Calculated properties

Crystal  Symmetry  System  Functional  Remark  Result
SiGe etching by aqueous OH⁻ plus N(CH3)4⁺ (cluster GeH2(SiH3)-SiH3, Ge-Si bond broken)  -  explicit solvation by 3 extra waters, 1 molar etchant in preassociated form, direct channel, not via an adduct  PBE0-D3(BJ)/SMD//B3LYP-D4  this method missed its lab check; the change with temperature is unreliable; ωB97M-V's barriers for Ge and SiGe are far above those from measured etch rates  log10 of the Eyring rate per bond in s⁻¹ (80 °C, 1 mol/L of preassociated etchant) -5.1
reaction Al(MeCp)(CH3)2* → Al(MeCp)(CH3)* + CH3* on Al/Sc-terminated Al3Sc(111)  -  -  r2SCAN+rVV10//rev-vdW-DF2  this method puts whole depositions too far uphill  reaction energy (each species adsorbed separately) -0.03 eV
Hf0.5Zr0.5O2 in the tetragonal P42/nmc structure with Sm replacing 12.5% of the cations, charge-balanced by vacancies on 3.12% of the O sites  -  fully relaxed Hf14Zr14Sm4O62 supercell, one special quasi-random structure  r2SCAN+rVV10  not checked against measurements; the tetragonal cell is distorted, and is tetragonal only on average; nearer to cubic than to tetragonal  shortest edge of the pseudocubic cell 5.132 Å; middle edge of the pseudocubic cell 5.147 Å; longest edge of the pseudocubic cell 5.148 Å
the aqueous cleavage of the Si-N bond of SiF3-N(SiH3)2 (a cluster model of silicon nitride) by acid hydrolysis with H3O⁺  -  3 further explicit waters, etchant at 1 mol/L, associative path  ωB97M-V/SMD//B3LYP-D4  this method missed its lab check  Gibbs energy of the fourth transition state relative to the separated reactants (Si-N breaks, 25 °C) 38.5 kJ/mol; Gibbs energy of the product complex relative to the separated reactants (25 °C) 6.6 kJ/mol
gaseous SiCl4(NCMe)  -  NCMe: acetonitrile  PBE0-D3(BJ)  -  dipole moment 3.49 D; HOMO energy -9.41 eV; calculated HOMO-LUMO gap 8.56 eV; zero-point energy 139.9 kJ/mol; standard entropy at 298 K 471 J/(mol K); harmonic wavenumber of the strongest infrared band 611 cm-1
amorphous In-Ga-Zn oxide (In:Ga:Zn = 2:3:1)  -  O atom (bonded to 2 Ga and 1 Zn; 2.31 Å from the defect) at an O vacancy (charge 0; the missing O was bonded to 1 In and 3 Ga; nearest metals In at 1.8 Å, Ga at 2.0 Å, Ga at 2.3 Å, Ga at 2.3 Å and Zn at 3.5 Å)  r²SCAN  such values missed their lab check; a learned potential made the glass  quadrupole coupling C_Q of ¹⁷O 5.29 MHz; field-gradient asymmetry η 0.62
amorphous Si3N4 surface with 4.3 NH2 nm⁻² and 4.3 NH nm⁻²  -  reaction C5H7O2* + H2O → Hacac + OH* at a full inhibitor layer of acetylacetone (enol) (bound by Hacac + NH2* → C5H7O2* + NH3; 3.4 per nm²), A = 1.16 nm², P = 10 Pa  transition-state theory on optB88-vdW//r2SCAN+rVV10  r2SCAN+rVV10 missed its lab check on layers' densities and losses; a higher saddle may lie on the way; its edge-sharing tetrahedra may be unusually reactive; one patch of a glass that a learned potential made; the loss may only thin the layer; the slab has a lower form  log10 of the net rate per site in s⁻¹, ignoring competing reactions (150 °C) -6.7; log10 of the net rate per site in s⁻¹, ignoring competing reactions (250 °C) -5.4; log10 of the net rate per site in s⁻¹, ignoring competing reactions (350 °C) -4.5; log10 of the net rate per site in s⁻¹, ignoring competing reactions (450 °C) -3.9
polar orthorhombic (Pca21) ZrO2 with Ba on 3.12% of the cation sites and compensating vacancies on 1.56% of the O sites  -  (111) film at -2% biaxial strain, one quasi-random Zr31BaO63 cell, lowest unconstrained path found for polarization reversal in 32 formula units  r²SCAN  not checked against measurements  switching barrier 26.2 meV per formula unit
slab model of the orthorhombic Pca21 ZrO2 (010) surface (free-standing, 6 cation layers)  -  polar axis ∥ c, double-sided HF adsorption at 2 per 27 Å² per face  r2SCAN+rVV10  not checked against measurements; sensitive to the arrangement of H  effective coordination number in cation layer 1 (counted from the face with the higher vacuum level) 7.2; effective coordination number in cation layer 2 (counted from the face with the higher vacuum level) 6.3; effective coordination number in cation layer 3 (counted from the face with the higher vacuum level) 6.6; effective coordination number in cation layer 4 (counted from the face with the higher vacuum level) 6.6; effective coordination number in cation layer 5 (counted from the face with the higher vacuum level) 6.2; effective coordination number in cation layer 6 (counted from the face with the higher vacuum level) 7.1
methylated amorphous SiO2 (a model of SiOCH), with 2.8 Si-CH3 and 1.4 OH per nm², carrying the product of O-H* + Ru(PhEt)(Et-chd) → O-Ru(PhEt)(Et-chd·H)*  -  reaction Ru(PhEt)(Et-chd·H)* + H2 → RuH(PhEt)* + Et-chd·H2, 1.45 nm² supercell  rev-vdW-DF2//r2SCAN+rVV10  not checked against measurements; a higher saddle may lie on the way; a lower path may exist; an unconfirmed saddle; its electronic state is in doubt; one patch of a glass that a learned potential made; the slab may have a lower form  activation barrier (from the adsorbed state) 1.41 eV; transition-state energy (relative to the separated reactants) 1.34 eV
Nb2C  Pnma  r2SCAN structure, axes b < c < a  r2SCAN + spin-orbit coupling + Boltzmann transport with a constant mean free path  the same calculation in r2SCAN missed its lab check  apparent carrier density from the size of the mean Hall coefficient at 295 K 0.359 ×10²² cm⁻³; Hall mobility at 295 K per nm of mean free path 4.25 cm²/(V s)
3C-silicon carbide  F-43m  point defect Nb(C), q = +3, Nb relaxed into a vacancy–Nb_i-like complex, phonon–electron scattering omitted, n_def = 1 × 10^20 cm^-3  PBEsol (partly with r2SCAN force constants) + T-matrix and Boltzmann transport  the same calculation in r2SCAN missed its lab check on dopants that give free carriers; the defect's scattering is probably a little low  mean phonon-defect scattering rate from the force-constant change alone (2 THz) 0.68 ns⁻¹; mean phonon-defect scattering rate from the force-constant change alone (3 THz) 4.4 ns⁻¹; mean phonon-defect scattering rate from the force-constant change alone (4 THz) 23 ns⁻¹; mean phonon-defect scattering rate from the force-constant change alone (6 THz) 260 ns⁻¹; mean phonon-defect scattering rate from the force-constant change alone (8 THz) 200 ns⁻¹; mean phonon-defect scattering rate from the force-constant change alone (12 THz) 220 ns⁻¹